Ni(CH2CHCH2)Cp adsorbed on Al-terminated Ni2Al3(10-11) / detailed balance with unit sticking on rev-vdW-DF2 (remark: this method missed its lab check on binding energies) / log10 of the desorption rate constant in s⁻¹ (200 °C) 5.3 / log10 of the desorption rate constant in s⁻¹ (300 °C) 7.4 / log10 of the desorption rate constant in s⁻¹ (400 °C) 8.8
cyclo[C(CH2)CHCHCHCH] adsorbed on Al-terminated D023-ZrAl3(110) / detailed balance with unit sticking on optB88-vdW//rev-vdW-DF2 (remark: the same calculation in rev-vdW-DF2 missed its lab check on binding energies) / log10 of the desorption rate constant in s⁻¹ (200 °C) -3.3 / log10 of the desorption rate constant in s⁻¹ (300 °C) 0.2 / log10 of the desorption rate constant in s⁻¹ (400 °C) 2.7
CH3CH(CH3)CH(CH3)CH3 adsorbed on RuAl(110) exposing both Al and Ru atoms / detailed balance with unit sticking on r²SCAN+rVV10//rev-vdW-DF2 (remark: the same calculation in rev-vdW-DF2 missed its lab check on binding energies; the slab's lower magnetic state isn't used) / log10 of the desorption rate constant in s⁻¹ (200 °C) 7.3 / log10 of the desorption rate constant in s⁻¹ (300 °C) 8.9 / log10 of the desorption rate constant in s⁻¹ (400 °C) 9.9